{"formula": "Ir2CoNiO6", "sg": "Pmmm", "xc": "r²SCAN+U", "remark": "the magnetic order is undecided", "magnetization M [μB per atom]": 0.14}
{"formula": "VTiSr2N4", "sg": "P4/nmm", "xc": "DFT (r2SCAN)", "magnetization M [μB per atom]": 0.00}
{"formula": "GaTl3Sb4", "sg": "Pm", "xc": "r²SCAN+rVV10", "magnetization M [μB per atom]": 0.00}
{"formula": "Pt2Zr3", "sg": "I4/mmm", "xc": "DFT (r2SCAN)", "magnetization M [μB per atom]": 0.00}
{"formula": "CoWO6C", "sg": "R3", "xc": "r²SCAN+U+rVV10", "remark": "the magnetic order is undecided", "magnetization M [μB per atom]": 0.00}
{"formula": "Al4O5", "sg": "P-1", "xc": "DFT (r2SCAN)", "magnetization M [μB per atom]": 0.00}
{"formula": "InCu5O4", "sg": "C2/c", "xc": "DFT (r2SCAN)", "magnetization M [μB per atom]": 0.00}
{"formula": "CuCoVTiCa", "sg": "Cmcm", "xc": "DFT (r2SCAN)", "magnetization M [μB per atom]": 0.23}